Calculated properties

An O atom (bonded to 3 In at 2.05 to 2.15 Å) in In-Zn-O in the amorphous phase (In:Zn at. ratio 2:1) (defect-free quenched configuration #6) was studied in r2SCAN with semicore states (remark: such values missed their lab check; a learned potential made the glass), where its oxygen-17 quadrupolar coupling C_Q equals 3.17 MHz.

Within HSE06 on r2SCAN geometries, an O atom (bonded to 4 In; 3.06 Å from the defect) at interstitial H (charge -1; as a hydroxyl; nearest metals In at 2.6 Å, In at 2.6 Å, In at 2.8 Å, In at 2.9 Å and In at 3.3 Å) in In-Ga-O in the amorphous phase (In:Ga at. ratio 2:1) (remark: such values missed their lab check; a learned potential made the glass; metals trap two of the electrons, and in HSE06 such forms are almost never as stable as charge +1; the sign means little, as η is near 1) is found to have an oxygen-17 quadrupolar coupling C_Q of 2.88 MHz.